First-principles data

* Ca2MgSbN (P4/mmm): r2SCAN interband ε2 (0.5 eV) 4.1, interband ε2 (0.75 eV) 3.5, interband ε2 (1 eV) 3.1, interband ε2 (1.25 eV) 2.9, interband ε2 (1.5 eV) 2.9, interband ε2 (2 eV) 3.3
* NaPuCl5 (C2/c): r2SCAN+rVV10 energy of formation -2.13 eV per atom
* LiSrIrH6 (F-43m): r2SCAN mean electron mass 0.53 electron masses
* La2MnN3 (Immm): r2SCAN mean Bader basin volume (La) 18.8 Å³, mean Bader basin volume (Mn) 11.6 Å³, mean Bader basin volume (N) 14.1 Å³
* YNi4 (C2/m): r2SCAN magnetisation 0.19 T, spin polarisation at Fermi level -53 %
* CrGeTe4 (Imma): r2SCAN+rVV10 band centre from the Fermi level (filled shells, Te 5s) -10.95 eV, electrons per atom (filled shells, Te 5p) 4.2, band centre from the Fermi level (filled shells, Te 5p) -2.51 eV
* Li4Fe3Cr3Nb2O16 (Cm): r2SCAN+U volume 10.3 Å³ per atom
* CoZnSn (P21/m): r2SCAN nearest neighbours (Co–Zn) 2.54 Å, nearest neighbours (Co–Sn) 2.58 Å
* Ti2Nb3Cu2 (C2/m): r2SCAN magnetisation 0.18 T, spin polarisation at Fermi level 6 %
* Y3CBi (Cmmm): r2SCAN resistivity times mean free path along worst axis 37.0 ×10⁻¹⁶ Ω m²
* Ruddlesden-Popper Sr3Fe2O6 (I4/mmm): r2SCAN+U field gradient Vzz (Fe) 3.77 ×10²¹ V/m², field gradient's asymmetry (Fe) 0.00
* Ba2CuGa3Sn4 (P-4m2): r2SCAN field gradient Vzz (Ba) -2.27 ×10²¹ V/m², field gradient's asymmetry (Ba) 0.32, quadrupole coupling size (Ba) 13.0 MHz, highest NQR line (Ba) 6.60 MHz, field gradient Vzz (Cu) -1.32 ×10²¹ V/m², field gradient's asymmetry (Cu) 0.00
* ScZrPtCu (F-43m): r2SCAN plasma frequency 3.57 eV, rms Fermi velocity 3.25 ×10⁵ m/s, resistivity times mean free path 13.4 ×10⁻¹⁶ Ω m²
* ZrAgB (P-3m1): r2SCAN volume 15.1 Å³ per atom
* FrRbI2 (R-3m): r2SCAN+rVV10 field gradient Vzz (Fr) -5.88 ×10²¹ V/m², field gradient's asymmetry (Fr) 0.00, field gradient Vzz (Rb) 0.79 ×10²¹ V/m², field gradient's asymmetry (Rb) 0.00, quadrupole coupling size (Rb) 2.56 MHz, highest NQR line (Rb) 1.28 MHz
* Bi5Sb3 (Cm): r2SCAN+rVV10 electrons per atom (filled shells, Sb 5p) 3.3, band centre from the Fermi level (filled shells, Sb 5p) -2.71 eV
* Rb2KUO4 (C2/m): r2SCAN+U electron mass (along b) 5.2 m_e
* Cs2GeS3 (C2/m): r2SCAN+rVV10 field gradient Vzz (Ge) -9.39 ×10²¹ V/m², field gradient's asymmetry (Ge) 0.83, quadrupole coupling size (Ge) 44.5 MHz, highest NQR line (Ge) 6.98 MHz
* SmMnSbO (P4/nmm): r2SCAN nearest neighbours (Sm–O) 2.33 Å, nearest neighbours (Mn–Sb) 2.71 Å
* Sc3Mg2Pd4 (P-3m1): r2SCAN width of hyperbolic range 0.00 eV, mean interband ε2 from 800 to 2500 nm 45
* MgPd14Sn (P4/mmm): r2SCAN electrons per atom (filled shells, Pd 4d) 9.3, band centre from the Fermi level (filled shells, Pd 4d) -2.52 eV, electrons per atom (filled shells, Sn 5s) 1.3, band centre from the Fermi level (filled shells, Sn 5s) -8.29 eV, electrons per atom (filled shells, Sn 5p) 2.5, band centre from the Fermi level (filled shells, Sn 5p) -4.30 eV
* Nb9Mo7 (Pm-3m): r2SCAN computed band gap 0.00 eV
* K3NdAc2Te6 (C2/m): r2SCAN+rVV10 mean electron mass 0.51 electron masses
* Mg8Ir2Ga (C2/m): r2SCAN mean Bader basin volume (Mg) 6.9 Å³, mean Bader basin volume (Ir) 50.5 Å³, mean Bader basin volume (Ga) 44.2 Å³